Computed values

## low-density non-crystalline InGaZnO4 (mass density 4.75 g/cm³), hydroxyl's H at interstitial H (charge -1; with two electrons trapped on metals)
LAK on r²SCAN geometries results
remark: such values missed their lab check, which had only other elements; a learned potential made the glass; some sites may ionize in a larger cell; some sites include a lasting rearrangement of the glass; most sites are probably less stable than at charge +1
size of the quadrupole coupling C_Q of ²H (mean over the 5 sites where its O is bonded to 1 In, 1 Ga and 1 Zn): 0.284 MHz
average absolute value of C_Q(²H) across the 6 O–H sites whose O has 1 In and 1 Zn bonded neighbors: 0.257 MHz
average absolute value of C_Q(²H) across the 3 O–H sites whose O has 1 In and 2 Zn bonded neighbors: 0.290 MHz